Calculated properties

We ran binary-encounter-Bethe (BEB) theory on Hartree-Fock orbitals with an ωB97M-V threshold on gaseous Hf(GeH3)(NMe2)3 (name: tris(dimethylamido)(germyl)hafnium) (remark: not checked against measurements) and found that its electron-impact TICS at 70 eV is 32.7 Å², its electron-impact TICS at 100 eV is 31.6 Å², its electron-impact TICS at 200 eV is 24.7 Å², its electron-impact TICS at 500 eV is 14.4 Å² and its electron-impact TICS at 1000 eV is 8.69 Å².
When gaseous C2H5I (name: iodoethane) is calculated with binary-encounter-Bethe (BEB) theory on G0W0 levels//ωB97X-D3(BJ) (remark: not checked against measurements), the electron-impact TICS at 70 eV is 11.5 Å², the electron-impact TICS at 100 eV is 10.8 Å², the electron-impact TICS at 200 eV is 8.11 Å², the electron-impact TICS at 500 eV is 4.56 Å² and the electron-impact TICS at 1000 eV is 2.72 Å².
We ran binary-encounter-Bethe (BEB) theory on G0W0 levels//ωB97X-D3(BJ) on gaseous AlH2(NiPr2) (name: (diisopropylamido)dihydridoaluminium) (remark: not checked against measurements) and found that its electron-impact TICS at 70 eV is 24.0 Å², its electron-impact TICS at 100 eV is 23.1 Å², its electron-impact TICS at 200 eV is 17.9 Å², its electron-impact TICS at 500 eV is 10.4 Å² and its electron-impact TICS at 1000 eV is 6.23 Å².
We ran binary-encounter-Bethe (BEB) theory on Hartree-Fock orbitals with an ωB97M-V threshold on gaseous NbPhCl4 (name: tetrachloro(phenyl)niobium) (remark: not checked against measurements) and found that its electron-impact TICS at 70 eV is 27.4 Å², its electron-impact TICS at 100 eV is 26.6 Å², its electron-impact TICS at 200 eV is 21.0 Å², its electron-impact TICS at 500 eV is 12.3 Å² and its electron-impact TICS at 1000 eV is 7.42 Å².
When gaseous TaClBr (name: bromochlorotantalum) is calculated with binary-encounter-Bethe (BEB) theory on G0W0 levels//ωB97X-D3(BJ) (remark: not checked against measurements; a ground state's spin is unsure), the electron-impact TICS at 70 eV is 13.4 Å², the electron-impact TICS at 100 eV is 12.5 Å², the electron-impact TICS at 200 eV is 9.47 Å², the electron-impact TICS at 500 eV is 5.36 Å² and the electron-impact TICS at 1000 eV is 3.20 Å².
We ran binary-encounter-Bethe (BEB) theory on G0W0 levels//ωB97X-D3(BJ) on gaseous [CuH]2 (name: copper monohydride dimer) (remark: not checked against measurements) and found that its electron-impact TICS at 70 eV is 8.69 Å², its electron-impact TICS at 100 eV is 9.12 Å², its electron-impact TICS at 200 eV is 8.69 Å², its electron-impact TICS at 500 eV is 6.30 Å² and its electron-impact TICS at 1000 eV is 4.24 Å².
When gaseous B(NH2)3 (name: triaminoborane) is calculated with binary-encounter-Bethe (BEB) theory on G0W0 levels//ωB97X-D3(BJ) (remark: not checked against measurements), the electron-impact TICS at 70 eV is 10.4 Å², the electron-impact TICS at 100 eV is 10.2 Å², the electron-impact TICS at 200 eV is 8.21 Å², the electron-impact TICS at 500 eV is 4.87 Å² and the electron-impact TICS at 1000 eV is 2.96 Å².
We ran binary-encounter-Bethe (BEB) theory on G0W0 levels//ωB97X-D3(BJ) on gaseous WO2I (name: iododioxotungsten) (remark: not checked against measurements) and found that its electron-impact TICS at 70 eV is 12.5 Å², its electron-impact TICS at 100 eV is 12.1 Å², its electron-impact TICS at 200 eV is 9.71 Å², its electron-impact TICS at 500 eV is 5.77 Å² and its electron-impact TICS at 1000 eV is 3.52 Å².
When gaseous GeCl2(OEt) (name: dichloro(ethoxo)germanium) is calculated with binary-encounter-Bethe (BEB) theory on G0W0 levels//ωB97X-D3(BJ) (remark: not checked against measurements), the electron-impact TICS at 70 eV is 17.4 Å², the electron-impact TICS at 100 eV is 16.8 Å², the electron-impact TICS at 200 eV is 13.2 Å², the electron-impact TICS at 500 eV is 7.63 Å² and the electron-impact TICS at 1000 eV is 4.60 Å².
We ran binary-encounter-Bethe (BEB) theory on G0W0 levels//ωB97X-D3(BJ) on gaseous NiCp(OH) (name: (cyclopentadienyl)(hydroxo)nickel) (remark: not checked against measurements) and found that its electron-impact TICS at 70 eV is 16.7 Å², its electron-impact TICS at 100 eV is 16.8 Å², its electron-impact TICS at 200 eV is 14.3 Å², its electron-impact TICS at 500 eV is 9.06 Å² and its electron-impact TICS at 1000 eV is 5.69 Å².
We ran binary-encounter-Bethe (BEB) theory on G0W0 levels//ωB97X-D3(BJ) on gaseous SiMe3(OPh) (name: trimethyl(phenoxy)silane) (remark: not checked against measurements) and found that its electron-impact TICS at 70 eV is 28.3 Å², its electron-impact TICS at 100 eV is 27.5 Å², its electron-impact TICS at 200 eV is 21.6 Å², its electron-impact TICS at 500 eV is 12.6 Å² and its electron-impact TICS at 1000 eV is 7.63 Å².
We ran binary-encounter-Bethe (BEB) theory on G0W0 levels//ωB97X-D3(BJ) on gaseous MoClBr2 (name: dibromochloromolybdenum) (remark: not checked against measurements) and found that its electron-impact TICS at 70 eV is 17.0 Å², its electron-impact TICS at 100 eV is 16.1 Å², its electron-impact TICS at 200 eV is 12.3 Å², its electron-impact TICS at 500 eV is 6.99 Å² and its electron-impact TICS at 1000 eV is 4.18 Å².